Simulation summary

compound & system & method & remark & result \\
\hline
non-crystalline InGaZnO4 formed by cooling at 3 kelvin per picosecond & Zn atom (bonded to 4 O; to 5 O without the defect; 2.64 Å from the defect) at an O vacancy (charge +2; the missing O was bonded to 2 In and 1 Ga; nearest metals Ga at 2.3 Å, In at 2.5 Å, Zn at 2.6 Å, In at 2.9 Å and Zn at 3.2 Å) & DFT (r2SCAN) & such values missed their lab check; a learned potential made the glass; includes a lasting rearrangement of the glass & quadrupole coupling C_Q of ⁶⁷Zn 35.9 MHz; field-gradient asymmetry η 0.33 \\
a-GaZnO (Ga:Zn = 1:1) & Zn atom (bonded to 4 O at 1.85 to 2.03 Å), melt-quench model no. 7, without defects & DFT (r2SCAN) & such values missed their lab check; a learned potential made the glass & quadrupole coupling C_Q of ⁶⁷Zn -23.6 MHz; field-gradient asymmetry η 0.77 \\
amorphous Ga-Zn oxide (Ga:Zn = 1:2) & Zn atom (bonded to 4 O; 3.43 Å from the defect) at an O vacancy holding one H (charge -1; as H on metal; the missing O was bonded to 1 Ga and 3 Zn; nearest metals Zn at 1.3 Å, Ga at 1.7 Å, Zn at 2.0 Å, Zn at 2.1 Å and Zn at 3.2 Å) & HSE06 on r²SCAN geometries & such values missed their lab check; a learned potential made the glass; it may ionize in a larger cell; metals trap two of the electrons, and in HSE06 such forms are almost never as stable as charge +1 & quadrupole coupling C_Q of ⁶⁷Zn 19.1 MHz \\
amorphous In-Ga-Zn oxide (In:Ga:Zn = 2:1:2) & Zn atom (bonded to 4 O; 3.79 Å from the defect) at an O vacancy holding two H (charge +2; as one H on metal and a hydroxyl; the missing O was bonded to 2 In and 1 Zn; nearest metals In at 1.8 Å, Zn at 2.5 Å, Zn at 2.7 Å, In at 2.8 Å and Zn at 3.2 Å) & HSE06 on r²SCAN geometries & such values missed their lab check; a learned potential made the glass; the structure isn't a minimum in HSE06; includes a lasting rearrangement of the glass & quadrupole coupling C_Q of ⁶⁷Zn 27.3 MHz \\
a-InZnO (In:Zn = 1:5) & Zn atom (bonded to 4 O at 1.90 to 2.02 Å), melt-quench model no. 6, without defects & HSE06 on r²SCAN geometries & such values missed their lab check; a learned potential made the glass & quadrupole coupling C_Q of ⁶⁷Zn 20.2 MHz \\
amorphous In-Zn oxide (In:Zn = 1:2) & Zn atom (bonded to 4 O; 2.38 Å from the defect) at interstitial H (charge -1; as a hydroxyl; nearest metals Zn at 2.4 Å, Zn at 2.5 Å, In at 2.9 Å, Zn at 3.0 Å and In at 3.1 Å) & DFT (r2SCAN) & such values missed their lab check; a learned potential made the glass; it may ionize in a larger cell; metals trap two of the electrons, and in HSE06 such forms are almost never as stable as charge +1; includes a lasting rearrangement of the glass; the sign means little, as η is near 1 & quadrupole coupling C_Q of ⁶⁷Zn 18.8 MHz; field-gradient asymmetry η 0.93 \\
amorphous In-Ga-Zn oxide (In:Ga:Zn = 2:1:3) & Zn atom (bonded to 4 O; 3.90 Å from the defect) at interstitial H (charge -1; as a hydroxyl; nearest metals Zn at 2.3 Å, Zn at 2.3 Å, Zn at 2.5 Å, Zn at 2.6 Å and Zn at 2.8 Å) & DFT (r2SCAN) & such values missed their lab check; a learned potential made the glass; metals trap two of the electrons, and in HSE06 such forms are almost never as stable as charge +1; includes a lasting rearrangement of the glass & quadrupole coupling C_Q of ⁶⁷Zn 20.5 MHz; field-gradient asymmetry η 0.64 \\
a-GaZnO (Ga:Zn = 2:1) & Zn atom (bonded to 4 O; 3.55 Å from the defect) at interstitial H (charge -1; as a hydroxyl; nearest metals Ga at 2.4 Å, Ga at 2.6 Å, Ga at 2.9 Å, Zn at 3.0 Å and Ga at 3.1 Å) & HSE06 on r²SCAN geometries & such values missed their lab check; a learned potential made the glass; metals trap two of the electrons & quadrupole coupling C_Q of ⁶⁷Zn 12.7 MHz \\